Simulation summary

r2SCAN predicts that a Ga atom (neighbours O at 1.78, 1.80 and 1.82 Å; nearest metal Ga at 2.55 Å; 1.87 Å from the defect) at an O vacancy (charge +1; the missing O was bonded to 3 Ga; nearest metals Ga at 1.9 Å, Ga at 1.9 Å, Ga at 2.2 Å, Ga at 2.9 Å and Zn at 3.4 Å) in a-InGaZnO4 (cooling rate 3 K/ps) (remark: a learned potential made the glass; this form is never the stable one in HSE06) has a N_s↑ − N_s↓ in the atom's PAW sphere of 0.013 electrons, a n_p↑ − n_p↓ within the atomic PAW sphere of 0.058 electrons and a n_d↑ − n_d↓ in the atom's PAW sphere of 0.029 electrons.
r2SCAN gives an O atom (neighbours Ga at 1.85 Å (which has 3 O), Ga at 1.86 Å (4 O), Ga at 1.97 Å (5 O); 2.99 Å from the defect) at an O vacancy (charge +1; the missing O was bonded to 4 Ga; nearest metals Ga at 1.9 Å, Ga at 2.2 Å, Ga at 2.3 Å, Ga at 2.4 Å and Ga at 3.5 Å) in amorphous In-Ga oxide (In:Ga = 1:5) (remark: a learned potential made the glass; it may ionize in a larger cell; this form is never the stable one in HSE06) a N_s↑ − N_s↓ in the atom's PAW sphere of 0.007 electrons and a n_p↑ − n_p↓ within the atomic PAW sphere of 0.033 electrons.
r2SCAN gives an In atom (neighbours O at 2.15, 2.16, 2.17, 2.23, 2.26 and 2.34 Å; nearest metal Ga at 3.10 Å; 4.9 Å from the defect) at an O vacancy holding one H (charge 0; as H on metal; the missing O was bonded to 2 Ga and 1 Zn; nearest metals Ga at 1.7 Å, Ga at 2.0 Å, Zn at 2.2 Å, Ga at 3.3 Å and Ga at 3.3 Å) in non-crystalline In–Ga–Zn oxide with [In]:[Ga]:[Zn] = 1:4:1 (remark: a learned potential made the glass; it may ionize in a larger cell; this form is never the stable one in HSE06) a N_s↑ − N_s↓ in the atom's PAW sphere of 0.010 electrons, a n_p↑ − n_p↓ within the atomic PAW sphere of 0.002 electrons and a n_d↑ − n_d↓ in the atom's PAW sphere of 0.000 electrons.
LAK on r²SCAN geometries gives an O atom (neighbours Zn at 2.03 Å (which has 4 O), Zn at 2.03 Å (4 O), In at 2.15 Å (5 O), In at 2.15 Å (4 O); 3.0 Å from the defect) at an O vacancy (charge +1; the missing O was bonded to 3 In and 1 Zn; nearest metals In at 2.3 Å, Zn at 2.5 Å, In at 2.5 Å, In at 2.6 Å and In at 3.0 Å) in non-crystalline In–Ga–Zn oxide with [In]:[Ga]:[Zn] = 1:3:6 (remark: a learned potential made the glass; it may ionize in a larger cell; this form is never the stable one in HSE06) a N_s↑ − N_s↓ in the atom's PAW sphere of 0.015 electrons and a n_p↑ − n_p↓ within the atomic PAW sphere of 0.064 electrons.
LAK on r²SCAN geometries predicts that a Ga atom (neighbours O at 1.77, 1.79 and 1.82 Å; nearest metal Ga at 3.04 Å; 2.17 Å from the defect) at an O vacancy (charge +1; the missing O was bonded to 2 Ga and 1 Zn; nearest metals Ga at 1.9 Å, Zn at 2.0 Å, Ga at 2.2 Å, Ga at 3.7 Å and Zn at 3.9 Å) in non-crystalline In–Ga–Zn oxide with [In]:[Ga]:[Zn] = 1:3:2 (remark: a learned potential made the glass; this form is never the stable one in HSE06) has a N_s↑ − N_s↓ in the atom's PAW sphere of 0.004 electrons, a n_p↑ − n_p↓ within the atomic PAW sphere of 0.011 electrons and a n_d↑ − n_d↓ in the atom's PAW sphere of 0.008 electrons.
HSE06 on r²SCAN geometries gives a Zn atom (neighbours O at 1.92, 1.93 and 2.00 Å; H at 1.67 Å; nearest metal Zn at 2.69 Å; 1.67 Å from the defect) at interstitial H (charge 0; as H on metal; nearest metals Zn at 1.7 Å, Zn at 1.9 Å, Ga at 3.1 Å, Zn at 3.4 Å and Ga at 3.6 Å) in amorphous Ga-Zn-O with Ga:Zn = 1:1 (remark: a learned potential made the glass; the structure isn't a minimum in HSE06; this form is never the stable one in HSE06) a N_s↑ − N_s↓ in the atom's PAW sphere of 0.010 electrons, a n_p↑ − n_p↓ within the atomic PAW sphere of 0.036 electrons and a n_d↑ − n_d↓ in the atom's PAW sphere of 0.048 electrons.
r2SCAN gives an O atom (neighbours Zn at 1.89 Å (which has 3 O), Ga at 1.89 Å (3 O), Zn at 2.08 Å (4 O), Zn at 2.10 Å (4 O); 2.57 Å from the defect) at an O vacancy (charge +1; the missing O was bonded to 1 Ga and 2 Zn; nearest metals Ga at 1.8 Å, Zn at 1.9 Å, Zn at 2.6 Å, Zn at 2.8 Å and Zn at 2.9 Å) in amorphous Ga-Zn oxide (Ga:Zn = 1:5) (remark: a learned potential made the glass; this form is never the stable one in HSE06) a N_s↑ − N_s↓ in the atom's PAW sphere of 0.007 electrons and a n_p↑ − n_p↓ within the atomic PAW sphere of 0.046 electrons.
r2SCAN predicts that an In atom (neighbours O at 2.11, 2.13, 2.18, 2.22, 2.25 and 2.33 Å; nearest metal Zn at 2.98 Å; 5.38 Å from the defect) at an O vacancy (charge +1; the missing O was bonded to 1 In and 2 Zn; nearest metals Zn at 1.7 Å, Zn at 1.9 Å, In at 2.4 Å, In at 3.4 Å and Zn at 3.6 Å) in amorphous In-Zn oxide (In:Zn = 1:1) (remark: a learned potential made the glass; it may ionize in a larger cell; this form is never the stable one in HSE06) has a N_s↑ − N_s↓ in the atom's PAW sphere of 0.003 electrons, a n_p↑ − n_p↓ within the atomic PAW sphere of 0.002 electrons and a n_d↑ − n_d↓ in the atom's PAW sphere of 0.001 electrons.